W (Im-3m), ordered alloy with Sc substituting for 1 of 16 W atoms, neutral W15Sc supercell, space group Pm-3m, uniaxial tension along [100], transverse stresses relaxed; RPBE; σ_true at 1% tensile strain 3.46 GPa; σ_true at 2.5% tensile strain 8.25 GPa; σ_true at 5% tensile strain 15.2 GPa; σ_true at 7.5% tensile strain 20.2 GPa; σ_true at 10% tensile strain 23.6 GPa; σ_true at 12.5% tensile strain 26.0 GPa
TiN (Fm-3m), strained along the (111) plane normal, no lateral cell relaxation; DFT-r2SCAN (remark: past the first instability in r2SCAN); σ_true at 12% tensile strain 51.8 GPa
GaAs (F-43m), ordered alloy with N substituting for 1 of 8 As atoms, cell formula Ga8As7N, SG F-43m, charge 0, tensile axis [111], other σij = 0; DFT-PBEsol (remark: the structure may change to another form before the highest stress); σ_true at 20.6% tensile strain 10.3 GPa; σ_true at 21.2% tensile strain 10.1 GPa; σ_true at 21.9% tensile strain 9.82 GPa; σ_true at 23.1% tensile strain 9.53 GPa